Calculated properties

* Ag1 Pt3 Sn4 [P6_3/mmc]: r2SCAN meta-GGA density 11.58 g/cm³, energy above competing phases 51 meV/atom, cohesive energy 4.54 eV/atom, states at Fermi level 0.35 per eV per atom
* B5 O12 Tm3 (1 0 1) [Pmna]: r2SCAN meta-GGA surface energy 1.58 J/m²
* Ba1 Sc4 Tc24 Ti22 [P4/mmm]: r2SCAN meta-GGA formation energy -0.45 eV per atom
* O8 V1 Y1 Zr2 [I-42m]: r2SCAN meta-GGA density 5.32 g/cm³, energy above competing phases 60 meV/atom, cohesive energy 7.03 eV/atom